Simulation summary

- titanium molybdenum antimonide TiMoSb (space group I4mm, No. 107): vdW-DF3-opt2 mean atomic volume 17.3 Å3/atom
- MnNi$_2$Al$_3$ intermetallic (space group P4/mmm, No. 123): PET-OMat-S (machine-learned potential) mean atomic volume 12.4 Å3/atom
- Ba2ScHfO6 (space group Fm-3m): r2SCAN density of states within about 0.2 eV of the Fermi energy 0.698 states/eV per atom, isotropic shear modulus μ (Hill approximation) 83.67 GPa, Young's modulus E in the Hill approximation 210.9 GPa, elastic stiffness c11 281.0 GPa, elastic stiffness c12 79.66 GPa, elastic stiffness c44 73.94 GPa
- strontium iron fluoride SrFeF$_6$ (space group R$\bar{3}$, No. 148): CHGNet 0.3.0 (machine-learned potential) lowest q = 0 optical phonon frequency ν$_{opt}$ (minus sign if imaginary) 65.35 cm-1